Simulation summary

| crystal | symmetry | method | electronic DOS in a window of about ±0.2 eV centered on the Fermi energy [states/eV per atom] | degree of spin polarisation around EF [%] | largest on-site spin moment [Bohr magnetons] |
|---|---|---|---|---|---|
| In3AuPt2Gd3 | #189 | LDA | 0.619 | -9.34 | 6.925 |